Q: What does r²SCAN+rVV10 give for a top Mg atom (originally bonded to 5 F) carrying 1 OH (the surface has 1 F fewer) on MgF2 surface with (110) orientation (A = 1.58 nm² per surface cell)?
A: The Bader charge of the Mg atom is 1.79 e, the total Bader charge of the ligands is -0.85 e, the outward displacement of the Mg atom is 0.02 Å, the length of the Mg atom's shortest bond to the surface is 1.92 Å and the number of the Mg atom's remaining bonds to the surface is 4.

Task: estimate the r²SCAN+rVV10 result for the reaction Mg (adatom) + In (top layer) → Mg (top layer) + In (adatom) (incorporation of an adatom) on clean InAs(110) (1.57 nm² cell) (remark: includes a rearrangement of the surface).
Answer: Bader charge of the Mg atom (as an adatom) 1.55 e and Bader charge of the Mg atom (in the top layer) 1.55 e

Task: estimate the DFT (r2SCAN) result for a Mg_Ga center in luzonite AlGa3As4 (P-43m) (alloy with an ordered atomic arrangement).
Answer: Bader charge of the Mg atom (defect charge -1) 1.59 e